DFT results

At the r2SCAN+rVV10 level, Ti5Se4 (110) (I4/m) on top of ScTaO4 (010) (P2/c) shows a shortest distance across of 2.00 Å and an interface dipole of 0.11 eV. At the r2SCAN+rVV10 level, P21/m NbSe3(10-1) on P-3m1 Sm2O2S(0001) shows a shortest distance across of 2.46 Å and an interface dipole of 0.08 eV. According to r2SCAN+rVV10, ScAl3 (110) (Pm-3m) on top of Ga2AsP (100) (P-4m2) [zincblende (110)] has a shortest distance across of 2.53 Å and an interface dipole of -1.48 eV. At the r2SCAN+rVV10 level, ScSb (100) (Fm-3m) on top of Sr3Ti2O7 (001) (I4/mmm) shows a shortest distance across of 1.91 Å and an interface dipole of 2.73 eV. At the r2SCAN+rVV10 level, TaSi2 (10-10) (P6_422) on top of AlInP2 (112) (P-4m2) [zincblende (110)] shows a shortest distance across of 2.31 Å and an interface dipole of -1.02 eV. According to r2SCAN+rVV10, Pd (111) (Fm-3m) on top of CaAgP (10-10) (P-62m) has a shortest distance across of 2.31 Å and an interface dipole of 1.76 eV. At the r2SCAN+rVV10 level, ScAs (100) (Fm-3m) on top of Sb2S3 (100) (Pnma) shows a shortest distance across of 2.64 Å and an interface dipole of -0.07 eV. At the r2SCAN+rVV10 level, P-3m1 Sc2C(0001) on Pnma LaAsTe(001) shows a shortest distance across of 2.65 Å and an interface dipole of 0.74 eV.